DFT results

At the HSE06 level, Te_Cl (site 1 of 2) in monoclinic AuCs4HCl2 [P2/m] (1 of 8 replaced) shows a calculated widest gap in the density of states around E_F of 2.192 eV, a calculated energy of the lowest unoccupied state relative to the highest occupied state of 0.953 eV, a total magnetization of the cell of 1 μ_B and a max. atomic spin moment m_s of 0.805 μ_B. According to HSE06, In2Ga2P3As [Cm] has a calculated widest gap in the density of states around E_F of 1.296 eV and a calculated energy of the lowest unoccupied state relative to the highest occupied state of 1.296 eV. According to M08-HX, cubic cesium sodium uranium chloride Cs2NaUCl6 [Fm-3m] has a calculated widest gap in the density of states around E_F of 4.504 eV, a calculated energy of the lowest unoccupied state relative to the highest occupied state of 4.504 eV and a max. atomic spin moment m_s of 2.928 μ_B. According to HSE06, a neutral N vacancy (site 6 of 6) in YSc4InN6 [P3m1] (36-atom cell) has a calculated widest gap in the density of states around E_F of 0.788 eV and a calculated energy of the lowest unoccupied state relative to the highest occupied state of 0.000 eV. According to PBEsol, neutral V_Tl in rhombohedral TlRbC2O6 [R-3] (simulation box of 40 atoms) has a calculated widest gap in the density of states around E_F of 1.848 eV and a calculated energy of the lowest unoccupied state relative to the highest occupied state of 0.000 eV. According to r2SCAN+D3(BJ), orthorhombic magnesium tantalum sulfide MgTa2S4 [Imm2] has a calculated widest gap in the density of states around E_F of 0.298 eV and a calculated energy of the lowest unoccupied state relative to the highest occupied state of 0.298 eV. At the HSE06+D3(BJ) level, neutral Sn_Pt (next to 6 Se) in monoclinic Pt2SnS2Se4 [Cm] (simulation box of 36 atoms) shows a calculated widest gap in the density of states around E_F of 1.134 eV and a calculated energy of the lowest unoccupied state relative to the highest occupied state of 1.134 eV. Experimentally, PbCuAsS3 (Pmn21) has a band gap of 1.31 eV (orthorhombic). At the HSE06 level, seligmannite (PbCuAsS3) shows a calculated widest gap in the density of states around E_F of 1.747 eV and a calculated energy of the lowest unoccupied state relative to the highest occupied state of 1.747 eV.